NaF2 (Immm) by DFT (r2SCAN) → mh* (∥ b) 0.62 m0, hole mass parallel to the c-axis 9.7 m0, a-axis hole effective mass 11 m0
C₂₂H₂₈Cl₆O₉ (R3m) by r2SCAN+rVV10 → hole effective mass in the ab plane 13 m0, hole mass parallel to the c-axis 17 m0